First-principles data

[r2SCAN] ordered Ga0.5Al0.5Sb (space group No. 186): computed bandgap energy = 0.00 eV
[HSE12s] Ca8Te3SeF8 (space group No. 12), lattice fixed to that of Ca8Te3SeH8: computed bandgap energy = 2.55 eV
[r2SCAN] WV2CrN4 (space group No. 187), P-6m2 ordering, 18% unlike pairs: computed bandgap energy = 0.00 eV
[HSE06] GeSi2 (space group P-3m1), -1.2% biaxial strain in the (0001) plane: computed bandgap energy = 0.71 eV